| compound | space group | case | theory | remark | result |
|---|---|---|---|---|---|
| Ba2YZrO6 | C2/m | +2.25% biaxial strain in the (010) plane, other dimensions held | DFT-r2SCAN | - | mean NN distance 2.278 Å; minimum first-shell distance around Zr 2.114 Å; maximum first-shell bond length around zirconium 2.133 Å |
| ordered MgSe₀.₁₂₅Te₀.₈₇₅ | Pmm2, no. 25 | +4.5% [010] uniaxial strain, lateral dimensions fixed | DFT-HSE06 | - | mean NN distance 2.781 Å; minimum first-shell distance around Se 2.669 Å; maximum first-shell bond length around selenium 2.679 Å |
| NaCaAs | F4̄3m, no. 216 | lattice parameters set to NaCaP values | DFT-HSE06 | - | mean NN distance 2.930 Å; average distance from the As site to its 8 nearest neighbors 2.930 Å |
| MgHg5Se6 | R32 | on the lattice of MgPb5Se6 | DFT-r2SCAN | - | mean NN distance 2.807 Å; average distance from the Hg site to its 5 nearest neighbors 3.000 Å |
| Sb₂TeO₆ | Aea2, no. 41 | - | DFT-r2SCAN | doubtful: two programs disagree under PBEsol | mean NN distance 1.945 Å; lattice parameter a 4.944 Å; b 18.28 Å |
| ZrTiGe₂Se₂ | P4mm, no. 99 | lattice parameters set to ZrTiSi₂Se₂ values | DFT-r2SCAN | - | mean NN distance 2.640 Å; average distance from the Ge site to its 8 nearest neighbors 2.647 Å |
| Zr₅Rh₄Co | P4/mmm, no. 123 | lattice parameters set to Ti₅Rh₄Co values | DFT-PBEsol | - | mean NN distance 2.629 Å; average Zr-site bond length (first coordination sphere) 2.743 Å |
| CsNaCd₂P₂ | P4mm, no. 99 | lattice parameters set to CsNaMg₂P₂ values | DFT-HSE06 | - | mean NN distance 2.904 Å; average distance from the Cd site to its 4 nearest neighbors 2.712 Å |
| Fe₂Mn₃Pt₂Ni | Pmm2, no. 25 | +3% (001) biaxial strain, out-of-plane dimension fixed | DFT-PBEsol | - | mean NN distance 2.510 Å; minimum first-shell distance around Pt 2.635 Å; maximum first-shell bond length around platinum 3.014 Å |
| Ta2ZnC | R-3m | on the lattice of Mo2ZnC | DFT-r2SCAN | - | mean NN distance 2.289 Å; average distance from the Ta site to its 3 nearest neighbors 2.136 Å |
| Cd7Se3Te4 | R3m | +1.2% shear strain between [1-100] and [0001] | DFT-r2SCAN | - | mean NN distance 2.729 Å; minimum first-shell distance around Te 2.801 Å; maximum first-shell bond length around tellurium 2.839 Å |
| CrAu₃ | P6₃/mmc, no. 194 | 90° spin spiral | DFT-PBEsol | - | mean NN distance 2.819 Å |
| CB₄Cl₆O | R3m, no. 160 | shear strain of +4.5% between the [0001] and [112̄0] directions | HSE06+D3 | - | mean NN distance 1.613 Å; minimum first-shell distance around O 1.132 Å; maximum first-shell bond length around oxygen 1.132 Å |
| Zr₅Cu₃ | P4/mmm, no. 123 | +1.5% (001) biaxial strain, out-of-plane dimension fixed | DFT-r2SCAN | - | mean NN distance 2.869 Å; minimum first-shell distance around Zr 2.836 Å; maximum first-shell bond length around zirconium 3.475 Å |
| AgFeO₂ | P6₃/mmc, no. 194 | ↑↓↑↓ spin order | DFT-PBEsol | - | mean NN distance 1.967 Å |
| WMo₃TiC₅ | Amm2, no. 38 | lattice parameters set to WMo₃CrC₅ values | DFT-r2SCAN | - | mean NN distance 2.157 Å; average distance from the Ti site to its 6 nearest neighbors 2.192 Å |
| Al₃N₂As | Cmc2₁, no. 36 | +2.25% (001) biaxial strain, out-of-plane dimension fixed | DFT-HSE06 | - | mean NN distance 2.028 Å; minimum first-shell distance around N 1.931 Å; maximum first-shell bond length around nitrogen 1.996 Å |
| In₃Ba₂SrAsSb₂ | Amm2, no. 38 | lattice parameters set to Na₃Ba₂SrAsSb₂ values | DFT-r2SCAN | - | mean NN distance 3.075 Å; average distance from the In site to its 12 nearest neighbors 3.582 Å |
| In5AlAs4Sb2 | Pmm2 | on the lattice of In5AlP4Sb2 | DFT-r2SCAN | - | mean NN distance 2.570 Å; average distance from the As site to its 4 nearest neighbors 2.580 Å |
| LiCd₂GaTe₄ | I4̄2m, no. 121 | lattice parameters set to LiCd₂InTe₄ values | DFT-PBEsol | - | mean NN distance 2.723 Å; average distance from the Ga site to its 4 nearest neighbors 2.658 Å |
| ordered Fe₂Si₁.₅Ge₁.₅ | C222, no. 21 | +1.5% [001] uniaxial strain, lateral dimensions fixed | DFT-r2SCAN | - | mean NN distance 2.266 Å; minimum first-shell distance around Fe 2.243 Å; maximum first-shell bond length around iron 2.929 Å |
| Ge₃Si₂C | P3m1, no. 156 | shear strain of +4.5% between the [112̄0] and [0001] directions | DFT-r2SCAN | - | mean NN distance 2.184 Å; minimum first-shell distance around C 2.004 Å; maximum first-shell bond length around carbon 2.231 Å |
| Ti₂GeN | P6₃/mmc, no. 194 | shear strain of +6.75% between the [0001] and [11̄00] directions | DFT-r2SCAN | - | mean NN distance 2.201 Å; minimum first-shell distance around Ge 2.611 Å; maximum first-shell bond length around germanium 3.030 Å |
| Y₅AsSe₄ | Immm, no. 71 | lattice parameters set to Sc₅AsSe₄ values | DFT-r2SCAN | - | mean NN distance 2.722 Å; average distance from the Y site to its 6 nearest neighbors 2.733 Å |
| USbBi | P4/nmm, no. 129 | +3.6% (001) biaxial strain, out-of-plane dimension fixed | DFT-PBEsol | - | mean NN distance 3.114 Å; minimum first-shell distance around Sb 3.077 Å; maximum first-shell bond length around antimony 3.220 Å |
| Mn3ZnGe2 | P6/mmm | on the lattice of Mn3SnGe2 | DFT-PBEsol | - | mean NN distance 2.494 Å; average distance from the Zn site to its 6 nearest neighbors 2.612 Å |
| K₂AgCl | Cmcm, no. 63 | shear strain of +4.5% between the [001] and [100] directions | DFT-r2SCAN | - | mean NN distance 3.025 Å; minimum first-shell distance around Cl 3.099 Å; maximum first-shell bond length around chlorine 3.312 Å |
| Mg₃Y₃RhCuZn | P6̄2c, no. 190 | shear strain of +1.12% between the [11̄00] and [112̄0] directions | DFT-r2SCAN | - | mean NN distance 2.829 Å; minimum first-shell distance around Y 2.982 Å; maximum first-shell bond length around yttrium 3.395 Å |
| ordered W₁.₅Mo₀.₅Si | Fmm2, no. 42 | +2% [100] uniaxial strain, lateral dimensions fixed | DFT-r2SCAN | - | mean NN distance 2.540 Å; minimum first-shell distance around W 2.559 Å; maximum first-shell bond length around tungsten 3.179 Å |
| antiperovskite Sc₃InN | Pm3̄m, no. 221 | +2.4% (111) biaxial strain, out-of-plane dimension fixed | DFT-r2SCAN | - | mean NN distance 2.450 Å; minimum first-shell distance around Sc 2.267 Å; maximum first-shell bond length around scandium 2.267 Å |
| Hf2Zr2SSe7 | P3m1 | on the lattice of Hf2Ti2SSe7 | rev-vdW-DF2 | - | mean NN distance 2.633 Å; average distance from the Zr site to its 6 nearest neighbors 2.659 Å |
| CN₆O | Pnma, no. 62 | - | r²SCAN+D3(BJ) | - | mean NN distance 1.180 Å; minimum first-shell distance around C 1.217 Å; maximum first-shell bond length around carbon 1.217 Å |